{"compound": "α-cristobalite SiO2(101) with a single-silanol density of 4.9 nm⁻²", "system": "reaction O-SiH2I* + H → O-SiH2* + HI (ligand's removal by a hydrogen atom; following O-H* + SiH2I2 → O-SiH2I* + HI; the grafted Si is bonded to one O of the surface), 1.63 nm² cell", "method": "HSE06-D3(BJ)//r²SCAN+rVV10 with a CCSD(T) cluster correction", "remark": "not checked against measurements; no saddle was found", "ΔE‡ relative to the adsorbed reactants [eV]": 0.34, "largest energy rise from any state to any later state along the reaction coordinate, including product desorption [eV]": 0.41}
{"compound": "H-terminated Si(111)", "system": "reaction Si2H6(g) + H* → SiH3* + SiH4(g) (exchange with a surface group; the molecule's Si atom gives one of its own H atoms to the leaving group, and takes the surface's) at a surface Si atom, 1.15 nm² cell", "method": "ωB97M-V//r²SCAN+rVV10", "remark": "not checked against measurements; a higher saddle may lie on the way", "activation energy with respect to the adsorbed reactant [eV]": 1.73, "ETS − E(separated reactants) [eV]": 1.46, "reverse barrier from the adsorbed products [eV]": 1.98, "overall barrier height, largest energy difference between any state and a later, higher one, counting desorption [eV]": 1.73}